Calculated properties

(010)-oriented Pb2SnS3 surface (Pmmn), thickness t = 6.2 Å / BLYP / E_vac − E_VBM 3.91 eV
Pd2Te2SeS, Cl dopant on a Se site (ClSe) in a sheet, on 1 of 4 sublattice sites / rVV10 / substitution energy E_sub -0.51 eV
MgCuAs (P3m1) / r2SCAN / formation energy -0.38 eV/atom
Ni2In3 (P-3m1), W dopant on a Ni site (WNi), on 1 of 12 sublattice sites / HSE06 (remark: doubtful) / substitution energy E_sub 3.30 eV
SrZnO2 (R-3m), N dopant on an O site (NO), on 1 of 14 sublattice sites / PBEsol / net spin magnetic moment per cell 1 Bohr magnetons
SnGe11 (P1), Sb dopant on a Ge site (SbGe) (site 9 of 11), on 1 of 33 sublattice sites / r2SCAN / a-axis lattice constant 4.096 Å / unit cell dimension b 8.199 Å / lattice parameter c 9.161 Å / ⟨dNN⟩ (dopant site, 4-fold coordination) 2.676 Å / change in average atomic volume 2.115 %
Ag3Al4 (R-3m) / MACE-MPA-0 (machine-learned potential) / frequency of the lowest Γ-point optical mode (negative values denote imaginary frequencies) 40.01 1/cm
Ca6AuZn5 (C2/m), In substituting for Zn (next to 8 Ca), 1 in 15 / vdW-DF-cx (remark: doubtful: it includes the strain energy of another functional's geometry) / substitution energy E_sub -0.81 eV
CuAuF5 (C2/c) / rVV10 / largest on-site spin moment 0.697 Bohr magnetons
Fe3Ni5 (R3m) / EAM (force field) / volume per atom 10.8 Å3/atom
MgGeP2 (I-42d), Mo substituting for Ge, 1 in 10 / PBEsol / calculated maximum bandgap in the neighbourhood of the Fermi energy 0.566 eV / calculated highest occupied to lowest unoccupied eigenvalue gap 0.223 eV [measured: undoped MgGeP2 (sphalerite, F-43m): band gap 2.0 eV]
LaAg4Si2 (P2/m) / PBEsol / volume per atom 18.5 Å3/atom
TiO2-II (Pbcn), K substituting for Ti, 1 in 8 / HSE06 / substitution energy E_sub 11.92 eV
Li4Sr2AsPH2 (Amm2) / HSE06 / formation energy -0.84 eV/atom
(100)-oriented AcOBr surface (P4/nmm), thickness t = 6.4 Å / r2SCAN+D3(BJ)-ATM / E_vac − E_VBM 5.29 eV
K2NaGaI4 (P2/m), neutral Na antisite on the K site (NaK) (site 1 of 2), 32-atom cell, μi = μi(pure element) / MACE-MPA-0 (machine-learned potential) / defect formation energy 0.48 eV
orthorhombic Ba2SiO4 (Pnma), Ca dopant on a Ba site (CaBa) (7-fold site), on 1 of 8 sublattice sites / PBEsol / substitution energy E_sub 0.01 eV
WSTe (P-6m2), neutral interstitial H atom (H_i), 24-atom simulation cell / HSE06+D3(BJ) (remark: doubtful) / calculated maximum bandgap in the neighbourhood of the Fermi energy 0.630 eV / net spin magnetic moment per cell 0.500 Bohr magnetons / largest on-site spin moment 0.110 Bohr magnetons
BaO (P63/mmc) / rVV10 / calculated smallest direct gap 1.821 eV [measured: BaO (NaCl type, Fm-3m): smallest direct gap 3.98 eV (single crystal, 2 K, direct gap at X point)]
Mn2AgAuCu2Al2 (P-4m2) / SOGGA (remark: doubtful: it includes the strain energy of another functional's geometry) / mixing energy relative to MnAuCuAl and MnAgCuAl in the F-43m structure 1.650 meV/atom
Ti5Co4Cu (P4/mmm), (101) surface, 11.5 Å film / r2SCAN (remark: doubtful) / magnetic moment per atom 0.44 μB per atom
RhZnSb (F-43m), neutral Sb-site vacancy (VSb), 24-atom cell, μi = μi(pure element) / optB88-vdW (remark: doubtful: it includes the strain energy of another functional's geometry) / defect formation energy 2.14 eV
In6AlP5Sb2 (P1), Ge dopant on a Sb site (GeSb) (site 1 of 2), on 1 of 4 sublattice sites / r2SCAN (remark: doubtful) / net spin magnetic moment per cell 0.333 Bohr magnetons / largest on-site spin moment 0.085 Bohr magnetons
FrCuO (Cmcm) / r2SCAN0 / calculated maximum bandgap in the neighbourhood of the Fermi energy 2.889 eV / calculated highest occupied to lowest unoccupied eigenvalue gap 2.889 eV